amorphous HfO2 with 6.7 OH per nm², reaction O-H* + HfCl4 → O-HfCl3* + HCl at a full inhibitor layer of butylamine (bound by BuNH2 + OH* → C4H10N* + H2O; 4.2 per nm²), less one molecule per cell,, 1.19 nm² cell by optB88-vdW//r2SCAN+rVV10 (remark: not checked against measurements; an unconfirmed saddle; one patch of a glass that a learned potential made) -> E_TS relative to the separated reactants -0.94 eV, activation barrier relative to the adsorbed state 1.01 eV, transition-state energy difference between the inhibited and uninhibited surfaces (inhibited − uninhibited, each at its best site) 0.55 eV
CH3CH2CH2C* dissociation to CH3CH2CHC* + H* at the (0001) surface of cobalt by rev-vdW-DF2 (remark: not checked against measurements) -> ΔE of reaction with adsorbates at infinite separation -0.01 eV
Mg/Ta co-substituted Pca2₁ ZrO2 (Mg on 3.12% of cation sites, Ta on 6.25% of cation sites), stress-free, one quasi-random Zr29Ta2MgO64 cell by GGA-PBEsol (remark: not checked against measurements) -> polycrystalline bulk modulus in the Hill approximation 202 GPa, arithmetic mean of the Voigt and Reuss shear moduli 101 GPa
second transition state in the aqueous oxidation of the Si-Si bond of SiH2(OH)-Si(SiH3)3 (a cluster model of silicon) by H2O2, 3 further explicit waters, etchant at 1 mol/L, multistep oxidation; at this point: 2 H transfers by ωB97M-V/SMD//B3LYP-D4 -> Wiberg index of the scissile Si–Si bond to the leaving group 0.85, IAO charge on the central Si atom 0.92 e, IAO-derived partial atomic charge on the Si being displaced -0.25 e